First-principles data

* Li3Y2NpSe6 [C2/m]: r2SCAN meta-GGA Np atomic magnetic moment μ(Np) 3.70 Bohr magnetons
* Fr2NaAmCl6 (francium sodium americium chloride) [Fm-3m]: r2SCAN+rVV10 Am atomic magnetic moment μ(Am) 5.71 Bohr magnetons
* Zr2Ti2GeSi [P4mm]: r2SCAN meta-GGA Ti atomic magnetic moment μ(Ti) 0.68 Bohr magnetons
* CaMg30NiO32 (calcium magnesium nickel oxide) [P4/mmm]: r2SCAN+U Ni atomic magnetic moment μ(Ni) 1.69 Bohr magnetons
* intermetallic ScTi6Sn4 [R-3m]: r2SCAN meta-GGA Sc atomic magnetic moment μ(Sc) -0.08 Bohr magnetons, Ti atomic magnetic moment μ(Ti) 0.85 Bohr magnetons
* RbCuCo2Br8 (rubidium copper cobalt bromide) [P-3]: r2SCAN+U+rVV10 Cu atomic magnetic moment μ(Cu) -0.61 Bohr magnetons, Co atomic magnetic moment μ(Co) 2.52 Bohr magnetons
* Rb3Y3NpO8 (rubidium yttrium neptunium oxide) [R-3m]: r2SCAN+U Np atomic magnetic moment μ(Np) 2.61 Bohr magnetons
* MnIr3Al4 [Pmmm]: r2SCAN meta-GGA Mn atomic magnetic moment μ(Mn) 3.10 Bohr magnetons
* SrMn4F12 (strontium manganese fluoride) [Im-3m]: r2SCAN+U Mn atomic magnetic moment μ(Mn) 3.88 Bohr magnetons
* intermetallic Ti3Ni2Ga4 [C2/m]: r2SCAN meta-GGA Ni atomic magnetic moment μ(Ni) 0.24 Bohr magnetons
* Ac2MgRuO6 (actinium magnesium ruthenium oxide) [Fm-3m]: r2SCAN meta-GGA Ru atomic magnetic moment μ(Ru) 1.12 Bohr magnetons, O atomic magnetic moment μ(O) 0.07 Bohr magnetons
* intermetallic La3ScMg2 [P4/mmm]: r2SCAN meta-GGA Sc atomic magnetic moment μ(Sc) 0.10 Bohr magnetons
* K2MnU3O11 (potassium manganese uranium oxide) [R-3c]: r2SCAN+U Mn atomic magnetic moment μ(Mn) 4.28 Bohr magnetons, U atomic magnetic moment μ(U) 0.05 Bohr magnetons
* intermetallic Np2MnIr3 [R-3m]: r2SCAN meta-GGA Np atomic magnetic moment μ(Np) 3.61 Bohr magnetons, Mn atomic magnetic moment μ(Mn) -3.46 Bohr magnetons, Ir atomic magnetic moment μ(Ir) -0.21 Bohr magnetons
* RbMn2PuCl8 (rubidium manganese plutonium chloride) [R32]: r2SCAN+U+rVV10 Mn atomic magnetic moment μ(Mn) 4.26 Bohr magnetons, Pu atomic magnetic moment μ(Pu) 4.74 Bohr magnetons
* Na2PuF8 (sodium plutonium fluoride) [I4/mmm]: r2SCAN meta-GGA Pu atomic magnetic moment μ(Pu) 1.99 Bohr magnetons, F atomic magnetic moment μ(F) -0.03 Bohr magnetons
* RbNa2CrF6 (rubidium sodium chromium fluoride) [P2_1/c]: r2SCAN+U Cr atomic magnetic moment μ(Cr) 2.40 Bohr magnetons
* Cs3Y2PuTe6 [C2/m]: r2SCAN+rVV10 Pu atomic magnetic moment μ(Pu) 4.97 Bohr magnetons
* V4AuGeN2 [P-6m2]: r2SCAN meta-GGA Au atomic magnetic moment μ(Au) 0.09 Bohr magnetons, Ge atomic magnetic moment μ(Ge) 0.05 Bohr magnetons
* intermetallic Sr3RhPd [P2_1/c]: r2SCAN meta-GGA Rh atomic magnetic moment μ(Rh) 0.09 Bohr magnetons
* Sr2Eu2P2O [I4/mmm]: r2SCAN+rVV10 Eu atomic magnetic moment μ(Eu) 6.57 Bohr magnetons, P atomic magnetic moment μ(P) -0.06 Bohr magnetons, O atomic magnetic moment μ(O) -0.08 Bohr magnetons
* CsSr2PuCl8 (cesium strontium plutonium chloride) [Pmmm]: r2SCAN+rVV10 Pu atomic magnetic moment μ(Pu) 4.78 Bohr magnetons
* RbKCuF4 [Cmcm]: r2SCAN meta-GGA Cu atomic magnetic moment μ(Cu) 0.77 Bohr magnetons
* Rb2CrCl4 (rubidium chromium chloride) [Cmce]: r2SCAN+U+rVV10 Cr atomic magnetic moment μ(Cr) 3.46 Bohr magnetons [experimental value: Rb2CrCl4 (K2NiF4 type, I4/mmm): ordered moment 3.8 μB (for Cr, 4.3 K, neutron scattering)]
* Rb2NpCl8 (rubidium neptunium chloride) [P-1]: r2SCAN+rVV10 Np atomic magnetic moment μ(Np) 2.85 Bohr magnetons
* RbCeNiF6 [P-31c]: r2SCAN+U Ce atomic magnetic moment μ(Ce) 0.94 Bohr magnetons, Ni atomic magnetic moment μ(Ni) 1.75 Bohr magnetons
* YCr2O6 (yttrium chromium oxide) [P-31m]: r2SCAN+U Cr atomic magnetic moment μ(Cr) 1.60 Bohr magnetons, O atomic magnetic moment μ(O) -0.14 Bohr magnetons
* Cs2RbZrCl6 (cesium rubidium zirconium chloride) [R-3m]: r2SCAN+rVV10 Zr atomic magnetic moment μ(Zr) 0.54 Bohr magnetons
* Cs2Sc7CCl18 [R-3]: r2SCAN+rVV10 C atomic magnetic moment μ(C) -0.04 Bohr magnetons
* Ti5FeSb2 (titanium iron antimonide) [I4/mcm]: r2SCAN meta-GGA Fe atomic magnetic moment μ(Fe) 2.29 Bohr magnetons
* Li6MnFe3(PO4)6 [P1]: r2SCAN+U Mn atomic magnetic moment μ(Mn) -3.37 Bohr magnetons
* MnTi2F9 (manganese titanium fluoride) [C2/m]: r2SCAN+U Mn atomic magnetic moment μ(Mn) 4.24 Bohr magnetons, Ti atomic magnetic moment μ(Ti) 0.39 Bohr magnetons